Li2MnO8V3 (R3m, no. 160), at p = 4 GPa / DFT-PBE (remark: doubtful: the gap is so narrow that the bands may be inverted) / average electron effective mass 1.71 m_0